Sr$_{4}$CmTi$_{5}$O$_{15}$ in C2/m, #12
functional: r2SCAN+U
resistivity times mean free path along worst axis: 52.8 ×10⁻¹⁶ Ω m²
spin polarisation of current: -88 %

Zr$_{6}$Pd$_{2}$O in P2$_{1}$/c, #14
functional: r2SCAN meta-GGA
resistivity times mean free path along worst axis: 53.8 ×10⁻¹⁶ Ω m²